DFT results

At the DFT (r2SCAN) level, the (100) surface of LaMgZn2 (Fm-3m) (ending in half a plane of Zn over LaMg) shows a direction-averaged surface stress (tensile positive) of 0.9 N/m.
At the r2SCAN with HSE06 band edges level, Ga on Cu's site in delafossite CuGaO2 (R-3m) (remark: further charges may be stable) shows a zero-phonon energy for hole capture at a centre of charge 0 of 1.31 eV, a dFC (hole capture, initial charge state 0) of 0.33 eV, an average phonon energy for hole capture in charge state 0 of 59 meV, a HR factor S, lower limit (h⁺ capture, charge state 0) of 5.5, a classical barrier for nonradiative hole capture in charge state 0 of 0.74 eV and a luminescence peak if a centre of charge 0 captures a hole radiatively of 0.98 eV.
According to DD-RSH-CAM, a Lu antisite on the Ba site (Lu_Ba) in BaLu2O4 (Pnma, No. 62) (remark: further charges may be stable) has an emission linewidth at 300 K for hole capture by the 0 charge state of 0.65 eV.
At the hybrid DFT (HSE06) level, the W–Ca complex (W_Hf–Ca_Hf) in monoclinic HfO2 (remark: the host may rearrange around Ca_Hf–W_Hf(+2)) shows a transition level (2+/0) above Ev of 0.75 eV and a transition level (2+/0) below Ec of 4.94 eV.